Computed values

Q: What does r²SCAN+rVV10 give for a surface W atom (bonded to 10 W, and to Cl of the adsorbate; level with the adsorbate-free surface's top heavy atom; one of 3 alike) beside intact adsorbed SiHCl3 on clean W(110) (coverage 0.88 per nm²) (remark: at best metastable, as a reacted form is lower)?
A: The smallest bond length d(W–W) is 2.71 angstrom, the largest bond length d(W–W) is 3.19 angstrom and the r(W_surf–Cl_ads) is 2.80 angstrom.